DFT results

r2SCAN+rVV10 gives cubic YbPd (110) deposited on rhombohedral AlF$_{3}$ (10-14) a shortest distance across of 2.25 Å and an interface dipole of -3.53 eV. r2SCAN+rVV10 predicts that trigonal MgCl$_{2}$ (0001) deposited on 4H SiC (0001)A has a shortest distance across of 3.18 Å. r2SCAN+rVV10 gives cubic Al (100) deposited on cubic ScNiBi (100) a shortest distance across of 2.39 Å and an interface dipole of 0.576 eV. r2SCAN+rVV10 predicts that tetragonal PaAs$_{2}$ (101) deposited on rhombohedral TlBiTe$_{2}$ (0001) has a shortest distance across of 3.22 Å and an interface dipole of 0.946 eV. r2SCAN+rVV10 predicts that hexagonal CrSb (10-11) deposited on tetragonal Ca$_{4}$As$_{2}$O (001) has a shortest distance across of 2.57 Å and an interface dipole of 0.458 eV. r2SCAN+rVV10 gives C2/c Pd5B2(100) on Pmc21 AlGaN2(010) [wurtzite (10-10)], fit 2 a shortest distance across of 2.07 Å and an interface dipole of -0.805 eV. r2SCAN+rVV10 predicts that hexagonal Hf (0001) deposited on cubic CdS (111)A has a shortest distance across of 2.55 Å and an interface dipole of 1.21 eV. r2SCAN+rVV10 gives P4/mmm TiAlN2(001) [rock salt (100)] on Pn-3m Cu2O(110) a shortest distance across of 1.76 Å and an interface dipole of -2.76 eV. r2SCAN+rVV10 predicts that cubic Al (110) deposited on rhombohedral CsGeI$_{3}$ (11-20) has a shortest distance across of 2.80 Å and an interface dipole of 0.153 eV. r2SCAN+rVV10 gives Pm-3m LaZn(110) on P63mc GaN(11-20) a shortest distance across of 2.09 Å and an interface dipole of -1.24 eV. r2SCAN+rVV10 gives orthorhombic NiGe (101) deposited on rhombohedral TlSbTe$_{2}$ (10-14) a shortest distance across of 2.45 Å and an interface dipole of 0.382 eV. r2SCAN+rVV10 predicts that tetragonal W$_{2}$B (001) deposited on tetragonal Sr$_{4}$As$_{2}$O (001) has a shortest distance across of 2.75 Å and an interface dipole of 3.23 eV. r2SCAN+rVV10 predicts that orthorhombic SrSn (010) deposited on orthorhombic Sr$_{2}$Nb$_{2}$O$_{7}$ (010) has a shortest distance across of 2.40 Å and an interface dipole of -1.55 eV. r2SCAN+rVV10 predicts that I4/mmm SrGa4(101) on I-42d MgGeAs2(110), fit 2 has a shortest distance across of 2.71 Å and an interface dipole of -2.32 eV. r2SCAN+rVV10 predicts that trigonal Ni$_{2}$In$_{3}$ (01-11) deposited on tetragonal Ca$_{4}$Bi$_{2}$O (001) has a shortest distance across of 2.81 Å and an interface dipole of 0.808 eV. r2SCAN+rVV10 predicts that P4/nmm TaMoN(001) on F-43m AlSb(100) has a shortest distance across of 1.92 Å and an interface dipole of -1.90 eV. r2SCAN+rVV10 predicts that orthorhombic WTe$_{2}$ (001) deposited on rhombohedral Bi$_{2}$Se$_{3}$ (0001) has a shortest distance across of 3.68 Å and an interface dipole of -0.279 eV. r2SCAN+rVV10 gives a film of TiRu (100) [Pm3̄m] on K₂PtCl₆ (100) [Fm3̄m] a shortest distance across of 2.35 Å and an interface dipole of 0.0835 eV. r2SCAN+rVV10 gives P63/mmc CuS(0001) on I41/amd TiO2(101) a shortest distance across of 2.09 Å. r2SCAN+rVV10 predicts that cubic Cu$_{2}$O (111) deposited on 4H SiC (0001)B, fit 2 has a shortest distance across of 1.88 Å. r2SCAN+rVV10 predicts that W (110) [Im-3m] deposited on cubic ThO$_{2}$ (111), fit 2 has a shortest distance across of 2.07 Å and an interface dipole of 1.98 eV. r2SCAN+rVV10 gives Fm-3m NdS(100) on I4/mmm Sr2TiO4(001) a shortest distance across of 2.37 Å and an interface dipole of 1.38 eV. r2SCAN+rVV10 predicts that cubic Ag (100) deposited on rhombohedral Ba$_{2}$PCl (10-14) has a shortest distance across of 2.71 Å and an interface dipole of 2.03 eV. r2SCAN+rVV10 predicts that hexagonal Nb$_{3}$Te$_{4}$ (10-10) deposited on SiO$_{2}$ (001) [P4$_{1}$2$_{1}$2] has a shortest distance across of 2.15 Å and an interface dipole of -3.14 eV. r2SCAN+rVV10 predicts that cubic Al (110) deposited on trigonal Si$_{3}$N$_{4}$ (10-10) has a shortest distance across of 1.82 Å and an interface dipole of -0.155 eV. r2SCAN+rVV10 predicts that hexagonal VP (10-10) deposited on monoclinic In$_{2}$Si$_{2}$O$_{7}$ (110) has a shortest distance across of 1.67 Å and an interface dipole of 0.315 eV. r2SCAN+rVV10 predicts that cubic MgAg (110) deposited on tetragonal CsAgO (110) has a shortest distance across of 1.94 Å and an interface dipole of 2.73 eV. r2SCAN+rVV10 gives orthorhombic LaRh (001) deposited on orthorhombic CaPtO$_{3}$ (010) a shortest distance across of 2.15 Å and an interface dipole of -4.01 eV. r2SCAN+rVV10 gives Fm-3m Au(111) on F-43m GaP(110), fit 3 a shortest distance across of 2.38 Å and an interface dipole of 0.392 eV. r2SCAN+rVV10 gives cubic CoSi (111) deposited on hexagonal Ba$_{4}$Ta$_{2}$O$_{9}$ (0001) a shortest distance across of 1.64 Å and an interface dipole of 3.42 eV. r2SCAN+rVV10 gives cubic Au (111) deposited on orthorhombic Si$_{2}$CN$_{4}$ (100) a shortest distance across of 2.20 Å and an interface dipole of -0.386 eV. r2SCAN+rVV10 gives Fm-3m Cu(100) on P42/mnm NiF2(100) a shortest distance across of 2.06 Å and an interface dipole of -1.28 eV.